LaAlO3 in non-crystalline form, one He atom by PBE0-D3(BJ) on r²SCAN+rVV10 geometries (remark: not checked against measurements; a learned potential made the glass; in some cells the top is approximate, as no saddle converged, or a lower site may be missing) => median diffusion barrier over 5 cells (highest point on the lowest-barrier path through the glass, relative to the lowest-energy site) 0.98 eV
amorphous TiSi2O6, one He atom, at one cell's bottleneck, in a ring of 3 Ti, 3 Si and 6 O atoms, centred 2.26 Å from the nearest atom of the undisturbed glass, closest contact He to O 2.40 Å by PBE0-D3(BJ) on r²SCAN+rVV10 geometries (remark: not checked against measurements; a learned potential made the glass; counted from a lower form of the glass) => E_TS − E_min for diffusion (TS: highest point of the easiest path through the glass, min: lowest-energy site) 0.30 eV
La2Si2O7 in non-crystalline form, one Ne atom by rev-vdW-DF2 on r²SCAN+rVV10 geometries (remark: not checked against measurements; a learned potential made the glass; in some cells the energy may include a settling of the glass, or the top is approximate, as no saddle converged, or the gas only turns or shifts at the saddle, or counted from a lower form of the glass, or a structure isn't fully relaxed) => median diffusion barrier over 5 cells (highest point on the lowest-barrier path through the glass, relative to the lowest-energy site) 1.50 eV
GeSe2 in non-crystalline form, one HCl molecule, at one cell's bottleneck, centred 1.69 Å from the nearest atom of the undisturbed glass, closest contact H to Se 2.20 Å by PBE0-D3(BJ) on r²SCAN+rVV10 geometries (remark: not checked against measurements; a learned potential made the glass; the gas only turns or shifts at the saddle; the barrier is only a lower bound for its path; a lower path may be missing; counted from a lower form of the glass; the top is approximate, as no saddle converged) => E_TS − E_min for diffusion (TS: highest point of the easiest path through the glass, min: lowest-energy site) 1.11 eV